According to PBEsol, Al3PSb2 (Imm2) (on the lattice of Ga3PSb2) has a bulk modulus of 69 GPa. At the PBE+D3(BJ) level, TiSnS4 (P3m1) shows a bulk modulus of 40 GPa.